Crystal; Case; Method; Remark; Result
W(110) (clean surface); "Mo(CO)6 adsorbed on a full inhibitor layer of ethanethiol (bound by EtSH → C2H5S* + ½ H2; 6.1 per nm²), 1.48 nm² supercell, gas pressure 10 Pa"; transition-state theory on r2SCAN+rVV10; "not checked against measurements; with estimated vibrations"; log10 of the equilibrium fractional coverage by the intact molecule, ignoring reactions (250 °C) -9.9
amorphous Si3N4 with 4.3 NH2 and 4.3 NH per nm²; "MoCl5 adsorbed on a full inhibitor layer of butylamine (bound by BuNH2 → C4H11N*; 1.7 per nm²), 1.16 nm² cell, gas at 10 Pa"; transition-state theory on rev-vdW-DF2//r2SCAN+rVV10; "not checked against measurements; one patch of a glass that a learned potential made; the slab has a lower form; with estimated vibrations"; log10 of the equilibrium fractional coverage by the intact molecule, ignoring reactions (400 °C) -0.6
methylated amorphous SiO2 as a model for SiOCH, with 2.8 Si–CH3 nm⁻² and 1.4 OH nm⁻²; (2,4-dimethylpentadienyl)(ethylcyclopentadienyl)ruthenium adsorbed, 1.45 nm² supercell, gas pressure 10 Pa; transition-state theory on rev-vdW-DF2//r2SCAN+rVV10; "not checked against measurements; one patch of a glass that a learned potential made; the slab may have a lower form"; log10 of the equilibrium fractional coverage by the intact molecule, ignoring reactions (250 °C) -7.3
a-Al2O3 slab with 7.2 surface OH per nm²; "Mo(CO)6 adsorbed on a full inhibitor layer of hexafluoroacetylacetone (enol) (bound by Hhfac + OH* → C5HO2F6* + H2O; 2.7 per nm²), less one molecule per cell,, 1.11 nm² supercell, gas pressure 10 Pa"; transition-state theory on ωB97M-V//r2SCAN+rVV10; "not checked against measurements; one patch of a glass that a learned potential made; the slab has a lower form; with estimated vibrations"; log10 of the equilibrium fractional coverage by the intact molecule, ignoring reactions (250 °C) -7.6
Ru(0001) (clean surface); "tricarbonyl(1,3-cyclohexadiene)ruthenium adsorbed on a full inhibitor layer of butanethiol (bound by BuSH → C4H9S* + ½ H2; 5.7 per nm²), less one molecule per cell,, 1.57 nm² supercell, gas pressure 10 Pa"; transition-state theory on r2SCAN+rVV10; "not checked against measurements; with estimated vibrations"; log10 of the equilibrium fractional coverage by the intact molecule, ignoring reactions (250 °C) -10.3
amorphous HfO2 with 6.7 OH per nm²; "MoO2Cl2 adsorbed on a full inhibitor layer of ethanol (bound by EtOH + OH* → C2H5O* + H2O; 5.9 per nm²), 1.19 nm² cell, gas at 10 Pa"; transition-state theory on HSE06-D3(BJ)//r2SCAN+rVV10; "not checked against measurements; one patch of a glass that a learned potential made; with estimated vibrations"; log10 of the equilibrium fractional coverage by the intact molecule, ignoring reactions (400 °C) -7.9
Cu(111) (clean surface); "HfCl4 adsorbed on a full inhibitor layer of hexanethiol (bound by HexSH → C6H13S* + ½ H2; 6.1 per nm²), 1.48 nm² supercell, gas pressure 10 Pa"; transition-state theory on rev-vdW-DF2//r2SCAN+rVV10; "not checked against measurements; with estimated vibrations"; log10 of the equilibrium fractional coverage by the intact molecule, ignoring reactions (250 °C) -11.1
bare Mo(110); "MoCl5 adsorbed on a full inhibitor layer of butanethiol (bound by BuSH → C4H9S* + ½ H2; 5.9 per nm²), less one molecule per cell,, 1.54 nm² cell, gas at 10 Pa"; transition-state theory on rev-vdW-DF2//r2SCAN+rVV10; "not checked against measurements; it binds more strongly between the inhibitors; the adsorbed precursor is ionized, so this holds only at about one per cell; with estimated vibrations"; log10 of the equilibrium fractional coverage by the intact molecule, ignoring reactions (400 °C) -1.1
TiN(100) (clean surface); "tricarbonyl(trimethylenemethane)ruthenium adsorbed on a full inhibitor layer of trichloro(propyl)silane (bound by Si(nPr)Cl3 → SiC3H7Cl2* + Cl*; 1.7 per nm²), 1.78 nm² supercell, gas pressure 10 Pa"; transition-state theory on optB88-vdW//r2SCAN+rVV10; "not checked against measurements; with estimated vibrations"; log10 of the equilibrium fractional coverage by the intact molecule, ignoring reactions (250 °C) -3.6
Co(0001) (clean surface); "tetrakis(dimethylamido)hafnium adsorbed on a full inhibitor layer of acetylacetone (enol) (bound by Hacac → C5H7O2* + ½ H2; 2.7 per nm²), 1.47 nm² supercell, gas pressure 10 Pa"; transition-state theory on rev-vdW-DF2//r2SCAN+rVV10; "not checked against measurements; with estimated vibrations"; log10 of the equilibrium fractional coverage by the intact molecule, ignoring reactions (250 °C) -10.2